Computed values

1. amorphous SiO2 with 4.1 OH per nm², Mo(C6H6)2 adsorbed, 1.45 nm² cell: rev-vdW-DF2//r2SCAN+rVV10 (remark: not checked against measurements; a structure isn't fully relaxed; one patch of a glass that a learned potential made; the slab has a lower form) molecular adsorption energy (negative if bound) -0.94 eV